Computed values

platinum at the Σ3 (112)[11̄0] symmetric tilt grain boundary in fcc copper, one segregated atom for every 0.63 nm² of boundary by r²SCAN (remark: not checked against measurements) -> E(solute at its as-cleaved free-surface site) − E(solute on a substitutional site in bulk Cu) -0.05 eV